Calculated properties

Nb4SeTe in Imma, orthorhombic; r²SCAN+D3(BJ); mean Te–neighbor distance (5 nearest neighbors): 2.894 angstrom